First-principles data

Within optB88-vdW//rev-vdW-DF2, the reaction Ir(EtCp)(chd)* → Ir(EtCp)* + chd* on Ir(111) precovered with 5.6 NH per nm² (1.61 nm² cell, chd: 1,3-cyclohexadiene) (remark: the same calculation in rev-vdW-DF2 missed its lab check on clean surfaces' barriers; the surface itself rearranges; counts from the reactant's rearranged layer; the top may be too high, as its layer is in a higher form than the reactant's; the search may have missed a lower arrangement of the layer; the clean surface's value is doubtful; DFT didn't follow the whole path; it binds differently on the clean surface) is found to have a ΔΔE_TS (covered − clean, each vs. gas phase) of 1.73 eV.

O_i near the m-HfO$_2$(001)/a-SiO$_2$ interface (2.1 Å into the monoclinic HfO2 from interface 1, bonded to 1 O at charge +2, bonded to 1 Hf + 2 Si at charge -2) was studied in HSE06 (remark: one site in one model; its depth differs with its charge), where its total spin magnetic moment (q = +1) equals 1 μ_B, its d$_{min}$ of the O atom (bond to O, q = +1) equals 1.297 Å, its IAO atomic charge of O for the defect in charge state +1 equals -0.15 e and its highest Hirshfeld atomic spin density, on O, q = +1 equals 0.56 μ_B.